Computed values

Within r2SCAN+rVV10, the reaction aniline → NHPh* + H* (by N-H scission, opening one of the surface's Si-O bonds) on noncrystalline SiO2 with a surface Si-CH3 concentration of 4.1 per nm² (1.45 nm² periodic slab model) (remark: one patch of a glass that a learned potential made; the saddle covers only part of the step; the slab may have a lower form) is found to have a H-O distance at the transition state (a bond that the reaction forms) of 1.08 Å, a N-Si distance at the transition state (a bond that the reaction forms) of 1.85 Å, a N-H distance at the transition state (a bond that the reaction breaks) of 1.47 Å, a O-Si distance at the transition state (a bond that the reaction breaks) of 1.94 Å, a lower bound on the transition state's imaginary frequency of 497 cm-1 and a zero-point correction to the transition-state energy (relative to the separated reactants) of -0.05 eV.
Within r²SCAN, an O atom (bonded to 2 In and 1 Ga; 1.96 Å from the defect) at interstitial H (charge -1; as a hydroxyl; nearest metals In at 2.6 Å, Ga at 2.7 Å, In at 2.7 Å, In at 3.1 Å and Zn at 3.2 Å) in amorphous In-Ga-Zn oxide (In:Ga:Zn = 10:1:1) (remark: not checked against measurements; a learned potential made the glass; metals trap two of the electrons, and in HSE06 such forms are almost never as stable as charge +1; includes a lasting rearrangement of the glass; without the cell's charged background, about 0.2 eV higher per unit of positive charge; with the core hole its sign may differ) is found to have an initial-state O 1s binding-energy shift (relative to its element's mean in the defect-free film) of -0.03 eV and an initial-state O 1s binding-energy shift (relative to the same atom without the defect) of 0.08 eV.
Within ωB97M-V//ωB97X-D3(BJ), the gas-phase reaction Ru(C2H5)Cp(CO)2 + cyclo[CH2SiH2CH2SiH2] → Ru(CH2SiH2CH2SiH2CH2CH3)Cp(CO)2 (second reactant: a molecular model of a carbosilane ring of two Si; surface modeled: a low-k organosilicate) is found to have a Eckart tunneling factor at the highest transition state (100 °C) of 1, a Eckart tunneling factor at the highest transition state (200 °C) of 1, a Eckart tunneling factor at the highest transition state (300 °C) of 1 and a Eckart tunneling factor at the highest transition state (400 °C) of 1.
A Zn atom (bonded to 4 O; 2.95 Å from the defect) at interstitial H (charge -1; as a hydroxyl; nearest metals Ga at 2.3 Å, Zn at 2.4 Å, Ga at 2.7 Å, Ga at 2.8 Å and Zn at 2.9 Å) in amorphous GaZnO_x (Ga/Zn = 1/2) was studied in HSE06 on r2SCAN geometries (remark: such values missed their lab check; a learned potential made the glass; metals trap two of the electrons, and in HSE06 such forms are almost never as stable as charge +1), where its quadrupole coupling C_Q of ⁶⁷Zn equals -19.4 MHz.
Within r2SCAN with semicore states, an O atom (bonded to 3 In and 1 Zn at 2.05 to 2.24 Å) in amorphous InZnO_x (In/Zn = 2/1) (non-defective cell, melt-quench realization 1) (remark: such values missed their lab check; a learned potential made the glass) is found to have a quadrupole coupling C_Q of ¹⁷O of 3.12 MHz.
An O atom (bonded to 1 In and 3 Zn; 3.19 Å from the defect) at an O vacancy holding two H (charge +2; as one H on metal and a hydroxyl; the missing O was bonded to 2 In and 2 Ga; nearest metals Ga at 1.8 Å, Ga at 2.2 Å, In at 2.4 Å, In at 2.5 Å and Zn at 3.5 Å) in In-Ga-Zn oxide (amorphous, 4:2:3 metal atomic ratio) was studied in LAK on r2SCAN geometries (remark: such values missed their lab check; a learned potential made the glass), where its quadrupole coupling C_Q of ¹⁷O equals -2.09 MHz.
An O atom (bonded to 1 Ga and 2 Zn at 1.77 to 2.06 Å) in amorphous GaZnO_x (Ga/Zn = 1/1) (non-defective cell, melt-quench realization 2) was studied in HSE06 on r2SCAN geometries (remark: such values missed their lab check; a learned potential made the glass), where its quadrupole coupling C_Q of ¹⁷O equals -4.57 MHz.
A surface Ge atom (bonded to 4 Ge; 3.4 Å below the surface's top heavy atom; one of 8 alike) of Ge(100)-(2×1), with one SH and one H on each dimer, and every SH on the same side of the row was studied in PBEsol ΔSCF on r2SCAN+rVV10 geometries (remark: its lab check passed, but had no case like this; a 3p hole stands in for the 3d one), where its core-level Ge 3d5/2 binding energy (from the vacuum level, calibrated to one measured line) equals 34.16 eV and its core-level Ge 3d5/2 binding-energy shift (relative to the substrate's own line) equals -0.03 eV.
Within PBEsol on HSE06 geometries, a Cu-for-Hf substitution (Cu_Hf) in ordered Hf0.5Zr0.5O2 [#7] (polar orthorhombic phase, Hf and Zr in alternate (001) planes, charge +1, spin 2, about C1 symmetry, nucleus: Cu with 6 O at 1.94 to 2.22 Å, part of the defect and with the most spin) (remark: this charge is never the stable one; a lower, rearranged state exists; not a gapped ground state in this method) is found to have a net spin on the atom (in its Voronoi cell) of 0.903 electrons.
Within ωB97M-V//ωB97X-D3(BJ), the gas-phase dissociative ionization e⁻ + Hf(NMe2)2(OH)2 → Hf(NMe2)(OH)2⁺ + NMe2 + 2 e⁻ (remark: not checked against measurements) is found to have a thermochemical threshold energy at 0 K of 9.92 eV.
A vacancy of Si next to interstitial O in diamond cubic Si [Fd-3m] (in its lowest form at each charge) was studied in r²SCAN, where its lowest principal value of the elastic dipole (positive if it expands the crystal) (charge -1, Fermi level at the valence band top) equals -16.3 eV, its middle principal value of the elastic dipole (positive if it expands the crystal) (charge -1, Fermi level at the valence band top) equals -5.3 eV and its highest principal value of the elastic dipole (positive if it expands the crystal) (charge -1, Fermi level at the valence band top) equals 1.3 eV.
Within LAK on r2SCAN geometries, an O atom (bonded to 4 Zn; 3.57 Å from the defect) at interstitial H (charge -1; as a hydroxyl; nearest metals Zn at 2.2 Å, Zn at 2.3 Å, Zn at 2.4 Å, Zn at 2.6 Å and In at 2.8 Å) in amorphous InZnO_x (In/Zn = 1/3) (remark: such values missed their lab check; a learned potential made the glass; it may ionize in a larger cell; metals trap two of the electrons, and in HSE06 such forms are almost never as stable as charge +1) is found to have a quadrupole coupling C_Q of ¹⁷O of 2.38 MHz.